Calculated properties

MgCdTe2 (P1), Cd-site Hg (site 1 of 2), 1 in 8 / M06 / computed widest band gap in the vicinity of the Fermi level 2.665 eV / computed gap between the highest occupied and lowest unoccupied levels 2.665 eV
CaPb3Ge2O8 (C2) / GGA-PBEsol / mean interatomic distance between calcium and its 6 nearest neighbouring atoms 2.409 Å / mean interatomic distance between lead and its 6 nearest neighbouring atoms 2.609 Å
FePt3Ga (C2/c) / GGA-PBEsol / v_L (polycrystal) 4.383 km s⁻¹ / polycrystalline transverse sound velocity 2.057 km s⁻¹ / θ_D from the mean sound velocity 284.3 K
Al (P31m) / r2SCAN meta-GGA (remark: doubtful) / mean density of states in a window of roughly ±0.4 eV centred on E_F 0.438 states/eV per atom
Ta5GaSi2 (I4/mcm), neutral Si-on-Ga antisite, 32-atom cell / GGA-PBEsol / mean density of states in a window of roughly ±0.4 eV centred on E_F 0.301 states/eV per atom
CuSiAsS (R3m) / PET-OMAD-S (machine-learned potential) / bulk modulus 82 GPa
HfS (I41md), (110) surface, 13.1 Å film / HISS (remark: doubtful: it includes the strain energy of another functional's geometry) / surface energy per unit area 1.8 J m⁻²
Hf5Mn4Ga (110) surface (P4/mmm), 8.9 Å film / BLYP (remark: doubtful: the cells may differ in a second way, such as a distortion that only some of them made, so their differences needn't come from the stated change) / electron work function 3.3 eV
Sc5As4Se (010) surface (Immm), 5.4 Å film / BEEF-vdW / electron work function 3.9 eV
CaCu2Si (10-10) surface (R-3m), 4.7 Å film / r2SCAN meta-GGA / surface energy per unit area 1.2 J m⁻²
Ba2Sr2P2O (100) surface (I4/mmm), 7.2 Å film / DFT-LDA / surface energy per unit area 0.9 J m⁻²
Ta3TiVC5 (I4mm) / GGA-PBEsol / mean density of states in a window of roughly ±0.4 eV centred on E_F 0.386 states/eV per atom
MnPt2Zn8 (Immm), (010) surface, 10.5 Å film / r2SCAN+rVV10 (remark: not the ground state) / mean density of states in a window of roughly ±0.2 eV centred on E_F 0.328 states/eV per atom / maximum local spin moment 4.093 Bohr magnetons
Ti2TaIr, slab model of the (110) surface, about 9 Å thick, with Rh for the outermost Ir / r2SCAN meta-GGA / mean density of states in a window of roughly ±0.2 eV centred on E_F 0.878 states/eV per atom
Hf3PtSe8 (C2/m), neutral Se vacancy (site 3 of 4), 36-atom cell, from the pure elements / rVV10 / E_form 2.5 eV
SnGe4Si (P1), Pb substituting for Sn (next to 2 Ge and 2 Si), 1 in 4 / r2SCAN+rVV10+SOC (remark: doubtful: it includes the strain energy of another functional's geometry) / substitution energy E_sub 0.6 eV